## Ag2CdGeS4 in I-42m
DFT (r2SCAN) results
electron-phonon coupling λ with 0.1 holes per atom in r2SCAN: 0.44
logarithmic mean energy of the phonons that couple with 0.1 holes per atom in r2SCAN: 9.7 meV
superconducting temperature by anisotropic theory with 0.1 holes per atom in r2SCAN: 0.7 K
superconducting temperature with 0.1 holes per atom in r2SCAN: 0.6 K

## Sc2Mn3Al in C2
DFT (r2SCAN) results
density: 4.41 g/cm³
energy above competing phases: 11 meV/atom
cohesive energy: 3.82 eV/atom
states at Fermi level: 0.97 per eV per atom

## SrAu2GeSe4 in I222
r2SCAN+rVV10 results
volume: 26.4 Å³/atom

## Mg2GaSbN4 in Pmn2_1
G0W0 from r2SCAN (with r2SCAN's spin-orbit coupling added) results
calculated least direct gap by G0W0 with spin-orbit coupling: 3.01 eV
calculated excess of the least direct gap over the band gap by G0W0 with spin-orbit coupling: 0.00 eV

## Ca2Cu3SbO6 in R-3c
Kwant, on bands from HSE06 with spin-orbit coupling results
tunnelling current at a reverse bias of 0.3 V: -3.9 log₁₀ of A/cm²

## In2ZrSe3 in P2_1/m
DFT (r2SCAN) results
bulk modulus: 17 GPa

## Hf3MoZn2 (02-21) surface in P-3m1
DFT (r2SCAN) results
surface energy: 2.22 J/m2

## O3-KCrO2
r2SCAN+U results
formation energy: -2.13 eV/atom

## BaSc2O2 in I4/mmm
r2SCAN+rVV10 results
volume: 24.2 Å³/atom

## GaN
Kwant, on bands from HSE06 with spin-orbit coupling results
remark: or less
peak forward tunnelling current: -6 log₁₀ of A/cm²

## KAlF4 in P4/mbm
r2SCAN+rVV10 results
net magnetic moment: 0.00 μB/atom

## ZrOS in P2_13
r2SCAN+rVV10 results
lattice thermal conductivity along a at 300 K by the Boltzmann equation in r2SCAN: 9.58 W/(m K)
lattice thermal conductivity along b at 300 K by the Boltzmann equation in r2SCAN: 9.58 W/(m K)
lattice thermal conductivity along c at 300 K by the Boltzmann equation in r2SCAN: 9.58 W/(m K)
free path beyond which half of the heat is carried at 300 K by the Boltzmann equation in r2SCAN: 37.2 nm
mean lattice thermal conductivity with one isotope of each element at 300 K by the Boltzmann equation in r2SCAN: 9.85 W/(m K)
share of the heat-carrying phonons' scattering that is by four-phonon collisions at 300 K by the Boltzmann equation in r2SCAN: 2.5 %